As measured, PbTe (cubic, Fm-3m) has a band gap of 0.31 eV (298 K). Within HSE03, PbTe [No. 194] is found to have a computed band-gap energy of 0.31 eV.

Hf₂SnO₆ [No. 162] was studied in DFT-r2SCAN, where its V/N equals 12.1 Å3/atom.

Ge₅SSe₂Te₂ [No. 8] was studied in DFT-PBEsol, where its compression modulus equals 46 GPa.

Cs₃K₂AgSb₂ [No. 166] (-1.5% (0001) biaxial strain) was studied in PET-OMAD-S (machine-learned potential), where its V/N equals 38.9 Å3/atom.